First-principles data

Crystal & Method & Remark & D_0 [eV] \\
\hline
dissociation of NbI₅ into NbI₄ and I in the gas phase & PBE0-D3(BJ)//ωB97X-D3(BJ) & not checked against measurements & 1.43 \\
the gas-phase dissociation CoCl2(NH3) → CoCl2 + NH3 & PBE0-D3(BJ)//ωB97X-D3(BJ) & not checked against measurements & 1.12 \\
dissociation of PCl₃ into PCl₂ and Cl in the gas phase & r²SCAN-D4//ωB97X-D3(BJ) & not checked against measurements & 3.23 \\
gas-phase dissociation Mo(NtBu)(NH2)2 → Mo(NH2)2 + NtBu & ωB97M-V//ωB97X-D3(BJ) & not checked against measurements; a ground state's spin is unsure & 4.45 \\
the gas-phase dissociation HfI4 → HfI3 + I & ωB97M-V//ωB97X-D3(BJ) & not checked against measurements & 3.58 \\
gas-phase dissociation MoCp2Cl2 → MoCpCl2 + Cp & r²SCAN-D4//ωB97X-D3(BJ) & not checked against measurements & 2.34 \\
the gas-phase dissociation SnH2Et2 → SnHEt2 + H & B2GP-PLYP-D3(BJ)//ωB97X-D3(BJ) & not checked against measurements & 3.14 \\
gas-phase dissociation Si(nBu)Cl3 → Si(nBu)Cl2 + Cl & r²SCAN-D4//ωB97X-D3(BJ) & not checked against measurements & 4.68 \\